With r²SCAN, we obtain for η2-AlCu (under biaxial strain of +2.25% in the (001) plane, other dimensions fixed) a DOS near E_F (about ±0.2 eV) of 0.201 states/eV per atom, a strain energy per atom of 11.67 meV per atom and a mean in-plane normal stress in the tension-positive convention of 5.993 GPa.
With r²SCAN, we obtain for SrBa2YTe4 in P2/m (on the lattice of SrCa2YTe4) a DOS near E_F (about ±0.2 eV) of 0.256 states/eV per atom, a polycrystalline shear modulus in the Voigt-Reuss-Hill approximation of 29.61 GPa, a polycrystalline Young's modulus (Hill) of 78.01 GPa, an isotropic Poisson ratio (VRH) of 0.317, an aggregate compressional wave velocity V_P of 4.246 km/s and a speed of sound (shear waves, polycrystal) of 2.197 km/s.
Calculations on cubic Nb6GaGe in Pm-3, No. 200 with N12 yield a DOS near E_F (about ±0.2 eV) of 1.392 states/eV per atom.
With r²SCAN, we obtain for tetragonal AgCo4 in I4/m, No. 87 (-3% biaxial strain parallel to (001)) a DOS near E_F (about ±0.2 eV) of 0.805 states/eV per atom, a near-E_F spin polarization of -69.20 % and a max. atomic spin moment m_s of 1.873 Bohr magnetons.
Calculations on tetragonal Mo8Co in I4/mmm, No. 139 with GGA-PBEsol (remark: doubtful: two programs disagree under PBEsol) yield a DOS near E_F (about ±0.2 eV) of 0.878 states/eV per atom and a max. atomic spin moment m_s of 1.540 Bohr magnetons.
Calculations on tetragonal ZrRhAl5 in P4/mmm, No. 123 (-2.4% biaxial strain parallel to (100)) with HSE yield a DOS near E_F (about ±0.2 eV) of 0.232 states/eV per atom.
With OFR2, we obtain for tetragonal Au4Ag4Pb in I4/mmm, No. 139 a DOS near E_F (about ±0.2 eV) of 0.283 states/eV per atom.
Calculations on orthorhombic Ag2Se3 in Immm, No. 71 (with the lattice vectors of Ag2Te3) with GGA-PBEsol yield a DOS near E_F (about ±0.2 eV) of 0.669 states/eV per atom.
With GGA-PBEsol, we obtain for cubic Ta2MoOs in Fm-3m, No. 225 (with the lattice vectors of Ta2MoFe) a DOS near E_F (about ±0.2 eV) of 0.284 states/eV per atom, a Fermi velocity averaged over the Fermi surface of 5.039 10⁵ m/s, a polycrystalline shear modulus in the Voigt-Reuss-Hill approximation of 170.1 GPa, a polycrystalline Young's modulus (Hill) of 441.9 GPa, a c11 of 642.6 GPa and a c12 of 227.3 GPa.
With SG4, we obtain for cubic HfAuCu4 in F-43m, No. 216 a DOS near E_F (about ±0.2 eV) of 0.518 states/eV per atom.
With LDA (VWN), we obtain for Cd4AgAl3 in P4/mmm a DOS near E_F (about ±0.2 eV) of 0.373 states/eV per atom.
With rMS-RPBEl, we obtain for tetragonal Ni7Ga in I4/mmm, No. 139 (with the lattice vectors of Fe7Ga) a DOS near E_F (about ±0.2 eV) of 0.880 states/eV per atom, a near-E_F spin polarization of -53.26 % and a max. atomic spin moment m_s of 0.679 Bohr magnetons.